Computed values

At the DFT-PBEsol level, the Y4CTe2(001) surface (space group C2/m) (14.6 Å film) shows a surface energy σ of 0.6 J m-2.
According to PET-OMAD-S (machine-learned potential), the Hf3ZrC2N2(010) surface (space group C2/m) (4.9 Å film) has a surface energy σ of 3.5 J m-2.
According to DFT-r2SCAN, the SnGe2Se2Te(010) surface (space group Cmc2_1) (9.1 Å film) has a surface energy σ of 0.1 J m-2.
According to DFT-HSE06, the AgIn2Te3I(010) surface (space group Cm) (4.4 Å film) (remark: doubtful: it includes the strain energy of another functional's geometry) has a surface energy σ of 0.2 J m-2.
According to DFT-PBEsol, the (110) surface of RhCu2Al3 (space group P4/mmm) (10.7 Å film) has a surface energy σ of 1.3 J m-2.
At the DFT-HSE06 level, the cesium uranate(100) surface (space group I4/mmm) (6.6 Å film) shows a surface energy σ of 0.4 J m-2.
At the DFT-HSE06 level, the (100) surface of Y2Pd2Au (space group P4/mbm) (11.1 Å film) (remark: doubtful: it includes the strain energy of another functional's geometry) shows a surface energy σ of 1.2 J m-2.
According to r²SCAN+SOC, the SrCa2Pd2(100) surface (space group P4/mbm) (7.9 Å film) has a surface energy σ of 0.5 J m-2.